First-principles data

Calculations on the reaction Ru(EtCp)(dmpd)* → Ru(cyclo[C(CHCH3)CHCHCHCH])(dmpd)* + H* on Ru(0001) precovered with 5.0 O per nm² (1.59 nm² cell, dmpd: 2,4-dimethylpentadienyl) with rev-vdW-DF2 (remark: this method missed its lab check on clean surfaces' barriers; the barrier may be too high, as the path starts above the reactants' lowest state; any barrier to entering the layer is left out) yield a TS energy vs. gas-phase reactant of -0.84 eV.
Calculations on the reaction MoH2Cp2* → MoHCp2* + H* on Mo(110) precovered with 1.1 (Cp) per nm² (1.75 nm² surface supercell) with r2SCAN+rVV10//rev-vdW-DF2 (remark: the same calculation in rev-vdW-DF2 missed its lab check on clean surfaces' barriers; the barrier may be far too high, as the path may not begin at the reactant's lowest pose; only an estimate, as no saddle converged) yield a TS energy vs. gas-phase reactant of -4.31 eV.